DFT results

| Formula | Space group | Case | Functional | Remark | Result |
|---|---|---|---|---|---|
| HfWN<sub>2</sub> (hafnium tungsten nitride) | P-6m2 | (11-20) facet, 5.9 Å film | r2SCAN | - | density of states within about 0.2 eV of the Fermi energy 0.670 states/eV per atom |
| HfTiSe<sub>4</sub> (hafnium titanium selenide) | C2/m | 2D sheet, 1 layer | LDA | - | density of states within about 0.2 eV of the Fermi energy 0.210 states/eV per atom |
| bcc indium | - | - | PBE+D3(BJ) | - | density of states within about 0.2 eV of the Fermi energy 0.474 states/eV per atom; mean magnitude of the group velocity on the Fermi surface 14.51 10⁵ m/s |
| KFe<sub>2</sub>As<sub>2</sub> (potassium iron arsenide) | I4/mmm | (101) facet, 7.2 Å film | PBE | - | density of states within about 0.2 eV of the Fermi energy 0.728 states/eV per atom; degree of spin polarisation around E<sub>F</sub> -49.60 %; maximum spin magnetic moment on a single atom 2.266 Bohr magnetons |
| SbAs | R3m | - | AM05 | doubtful | density of states within about 0.2 eV of the Fermi energy 0.058 states/eV per atom |
| intermetallic AgCu<sub>2</sub> | P-3m1 | (10-10) facet, 4.7 Å film | LDA | - | density of states within about 0.2 eV of the Fermi energy 0.393 states/eV per atom |
| SnGeSe<sub>4</sub> | P2/m | - | PBE+D3(BJ) | doubtful | density of states within about 0.2 eV of the Fermi energy 0.141 states/eV per atom |
| intermetallic RuRhCoAl<sub>3</sub> | Amm2 | (010) facet, 8.3 Å film | r2SCAN | - | density of states within about 0.2 eV of the Fermi energy 0.546 states/eV per atom |
| Mn<sub>2</sub>IrGe (manganese iridium germanide) | F-43m | - | LDA | - | density of states within about 0.2 eV of the Fermi energy 0.758 states/eV per atom; mean magnitude of the group velocity on the Fermi surface 2.054 10⁵ m/s; degree of spin polarisation around E<sub>F</sub> 92.49 %; maximum spin magnetic moment on a single atom 2.781 Bohr magnetons |
| dhcp aluminum | P6<sub>3</sub>/mmc | (0001) facet, 7.1 Å film | LDA | - | density of states within about 0.2 eV of the Fermi energy 0.399 states/eV per atom |
| TiGeSi | F222 | - | AM05 | - | density of states within about 0.2 eV of the Fermi energy 0.371 states/eV per atom |
| Zr<sub>6</sub>CN<sub>5</sub> | C2/m | (100) facet, 9.7 Å film | PW91 | - | density of states within about 0.2 eV of the Fermi energy 0.328 states/eV per atom |
| MoSi2-type Zr<sub>2</sub>Pd | - | - | LDA | - | density of states within about 0.2 eV of the Fermi energy 0.678 states/eV per atom; mean magnitude of the group velocity on the Fermi surface 4.250 10⁵ m/s |
| PdNiGe2 | Pmc21 | - | PBE | - | density of states within about 0.2 eV of the Fermi energy 0.259 states/eV per atom |
| WMoN<sub>2</sub> (tungsten molybdenum nitride) | P3m1 | (11-20) facet, 7.0 Å film | r2SCAN | - | density of states within about 0.2 eV of the Fermi energy 0.517 states/eV per atom |
| intermetallic AuAlGa | F-43m | - | r²SCAN+D3(BJ) | - | density of states within about 0.2 eV of the Fermi energy 0.276 states/eV per atom; mean magnitude of the group velocity on the Fermi surface 12.13 10⁵ m/s |
| Y<sub>2</sub>AlSnSi<sub>2</sub> (yttrium aluminum tin silicide) | C2/m | - | revPBE | - | density of states within about 0.2 eV of the Fermi energy 0.394 states/eV per atom |
| Nb<sub>2</sub>Cr<sub>2</sub>CN | P4mm | (110) facet, 4.3 Å film | PBEsol | - | density of states within about 0.2 eV of the Fermi energy 0.608 states/eV per atom |
| Ag2PdSn | P21/m | - | PBEsol | - | density of states within about 0.2 eV of the Fermi energy 0.346 states/eV per atom |
| Ti | - | (0001) film, about 9 Å thick, with Nb for the outermost Ti | WC | - | density of states within about 0.2 eV of the Fermi energy 1.880 states/eV per atom |
| FeNiB<sub>2</sub> (iron nickel boride) | - | film, in (010) orientation,, about 7 Å thick (on the ordered crystal's own axes), with Pd for the outermost Fe | PBE+rVV10L | - | density of states within about 0.2 eV of the Fermi energy 0.421 states/eV per atom; degree of spin polarisation around E<sub>F</sub> 5.87 %; maximum spin magnetic moment on a single atom 0.898 Bohr magnetons |
| HfCoNiSi<sub>2</sub> (hafnium cobalt nickel silicide) | I-4m2 | (100) facet, 7.4 Å film | r2SCAN | doubtful: the cells may differ in a second way, such as a distortion that only some of them made, so their differences needn't come from the stated change | density of states within about 0.2 eV of the Fermi energy 0.666 states/eV per atom |
| Bi<sub>3</sub>Se<sub>4</sub> (bismuth selenide) | R-3m | - | PBE+D3 | - | density of states within about 0.2 eV of the Fermi energy 0.400 states/eV per atom |
| ZrSi2-type hafnium disilicide | - | (001) facet, 7.3 Å film | PBEsol | - | density of states within about 0.2 eV of the Fermi energy 0.356 states/eV per atom |
| intermetallic Zn<sub>2</sub>Al<sub>3</sub> | - | film, in (010) orientation,, about 14 Å thick ({110} on the underlying cubic axes) | PBE | doubtful | density of states within about 0.2 eV of the Fermi energy 0.347 states/eV per atom |
| intermetallic CoAg | P-6m2 | - | optB88-vdW | - | density of states within about 0.2 eV of the Fermi energy 1.168 states/eV per atom; mean magnitude of the group velocity on the Fermi surface 2.867 10⁵ m/s; degree of spin polarisation around E<sub>F</sub> -74.71 %; maximum spin magnetic moment on a single atom 1.652 Bohr magnetons |
| NbSnS<sub>2</sub>Se<sub>2</sub> | Cm | - | PW91 | - | density of states within about 0.2 eV of the Fermi energy 0.397 states/eV per atom |
| TaSnS<sub>4</sub> (tantalum tin sulfide) | P2/m | 2D sheet, 2 layers | rev-vdW-DF2 | - | density of states within about 0.2 eV of the Fermi energy 0.422 states/eV per atom |
| HfSnSe<sub>4</sub> (hafnium tin selenide) | P2/m | 2D sheet, 1 layer | LDA | doubtful: the average over energy may be far from the value at the Fermi level itself, and can even change the other way | density of states within about 0.2 eV of the Fermi energy 0.224 states/eV per atom |
| Au6Cu | R-3m | (11-20) surface, 4.4 Å film | PBE | doubtful | density of states within about 0.2 eV of the Fermi energy 0.309 states/eV per atom |
| CrB-type vanadium monoboride | - | (001) facet, 4.5 Å film | PBE | doubtful | density of states within about 0.2 eV of the Fermi energy 0.442 states/eV per atom |
| Pt<sub>2</sub>GeSi | Pmma | (100) facet, 5.0 Å film | PBE | - | density of states within about 0.2 eV of the Fermi energy 0.173 states/eV per atom |